First-principles data

formula	symmetry	theory	result
Pd4Ni2As3	Amm2, #38	r2SCAN	resistivity times mean free path along worst axis 14.3 ×10⁻¹⁶ Ω m²
Ru6ScY5	Immm, #71	r2SCAN	resistivity times mean free path along worst axis 10.3 ×10⁻¹⁶ Ω m²
BiAg3Te4	Pmn21, #31	r2SCAN+rVV10	resistivity times mean free path along worst axis 62.5 ×10⁻¹⁶ Ω m²
BiAs3	Pmm2, #25	r2SCAN+rVV10	resistivity times mean free path along worst axis 160 ×10⁻¹⁶ Ω m²
PtRhSe4	C2/m	r2SCAN+rVV10	resistivity times mean free path along worst axis 37.9 ×10⁻¹⁶ Ω m²
PtYSi3	I4mm, #107	r2SCAN	resistivity times mean free path along worst axis 24.6 ×10⁻¹⁶ Ω m²
Ac2Cs5F12	C2/m, #12	r2SCAN	resistivity times mean free path along worst axis 348 ×10⁻¹⁶ Ω m²; spin polarisation of current -100 %
Sr2CuAuAl4	Amm2	r2SCAN	resistivity times mean free path along worst axis 20.8 ×10⁻¹⁶ Ω m²
Cu5GaSi	Cmcm	r2SCAN	resistivity times mean free path along worst axis 14.6 ×10⁻¹⁶ Ω m²
Rh2Sc3Y4	C2/m, #12	r2SCAN	resistivity times mean free path along worst axis 43.8 ×10⁻¹⁶ Ω m²; spin polarisation of current -9 %
Pd3RhMn4	Pmmm, #47	r2SCAN	resistivity times mean free path along worst axis 25.1 ×10⁻¹⁶ Ω m²
PdCa2Si3	P6/mmm, #191	r2SCAN	resistivity times mean free path along worst axis 39.4 ×10⁻¹⁶ Ω m²
AlNiDy	P-62m, #189	r2SCAN	resistivity times mean free path along worst axis 21.1 ×10⁻¹⁶ Ω m²
Bi3SnPd4Ba2	P-4m2, #115	r2SCAN+rVV10	resistivity times mean free path along worst axis 42.0 ×10⁻¹⁶ Ω m²
Pd2AgAu3In3	P-62m	r2SCAN	resistivity times mean free path along worst axis 13.2 ×10⁻¹⁶ Ω m²
Fe3Pd4Cu	I4/mmm	r2SCAN	resistivity times mean free path along worst axis 11.9 ×10⁻¹⁶ Ω m²; spin polarisation of current 69 %